Simulation summary

According to HSE06, zinc-blende BeS (F-43m) (+2% uniaxial strain along [001]) has a calculated smallest direct gap of 6.811 eV.